First-principles data

| crystal | symmetry | case | functional | remark | result |
|---|---|---|---|---|---|
| C1 Fe2 Sc2 Sn2 | #12 | - | PET-OMat-S (machine-learned potential) | - | bulk modulus K 91 GPa |
| Ag1 Au3(0001) surface | #194 | slab thickness = 9.6 Å | WC | doubtful | density of states N(E) averaged over approximately E_F ± 0.2 eV 0.351 states/eV per atom |
| Mg2RuH6 | Fm-3m | (111) surface, 11.4 Å film | vdW-DF-C09 | - | E_vac − E_VBM 5.33 eV |
| Mn2 S6 Sn1 | #12 | isolated sheet, layer count 2 | rVV10 | - | electron affinity 6.01 eV |
| Pd8Cu | I4/mmm | - | GGA-PBEsol | - | C33 246.1 GPa; C44 89.17 GPa; Hill-averaged Poisson ratio 0.360; longitudinal wave speed c_L in a polycrystal 4.885 km/s; polycrystalline transverse sound velocity 2.281 km/s; Debye temperature from elastic constants 315.5 K |
| Ba3 O1(110) surface | #67 | slab thickness = 6.0 Å | GGA-PBEsol | - | surface energy γ 0.37 J/m2 |
| SnClBr | Pnma | neutral Br-on-Cl antisite, 24-atom cell, from the pure elements | r2SCAN+rVV10 | - | ΔE_f 0.35 eV |
| CaAgAuGeS2Se2 | C2 | - | HSE | - | average volume per atom 25.7 Å³ per atom |